DFT results

When Eu2SiS4 [P21] is calculated with r2SCAN, the largest site-resolved magnetic moment is 6.88 μ_B, the net magnetization is 0.98 T and the energy of the lowest non-ferromagnetic order relative to the ferromagnetic state is 3 meV per magnetic atom.